{"formula": "trigonal SiGe₃O₈", "sg": "P3m1", "xc": "MACE-MPA-0+D3(BJ) (machine-learned potential)", "remark": "doubtful: the cell and its end members may not have kept one structure", "mixing energy relative to SiO₂ and GeO₂ in the P63/mmc structure [meV/atom]": 8.327}
{"formula": "trigonal Si₃GeO₈", "sg": "P3m1", "xc": "r2SCAN+D3(BJ)", "remark": "doubtful: the cell and its end members may not have kept one structure", "mixing energy relative to SiO₂ and GeO₂ in the P63/mmc structure [meV/atom]": 11.29}